* AlIn₂Ga₃As₆ [Cm]: r2SCAN+D3(BJ) (remark: doubtful: it includes the strain energy of another functional's geometry) energy of mixing from InGaAs2 and AlGaAs2 in the R3m structure -2.777 meV/atom